| Formula | Symmetry | Theory | Remark | ΔEf [eV atom⁻¹] |
|---|---|---|---|---|
| VLaSe4 | I41/a, no. 88 | DFT-HSE06 | - | -1.17 |
| YB12 | Fm-3m | r2SCAN+D3(BJ) | - | -0.28 |
| BiCuAu2 | Fm-3m, no. 225 | DFT-r2SCAN | - | 0.25 |
| SnAgSb | P3m1, no. 156 | DFT-HSE06 | doubtful: it includes the strain energy of another functional's geometry | 0.13 |
| ZrSe | P-62m, no. 189 | MACE-MPA-0 (machine-learned potential) | - | -0.91 |
| Cu5Pt3 | Cmmm, no. 65 | r2SCAN+SOC | doubtful: it includes the strain energy of another functional's geometry | -0.14 |
| Rh5RuMoTa | Pmm2, no. 25 | SevenNet-0 (machine-learned potential) | - | -0.38 |
| AgHf | P4/nmm, no. 129 | DFT-HSE06 | doubtful: it includes the strain energy of another functional's geometry | -0.10 |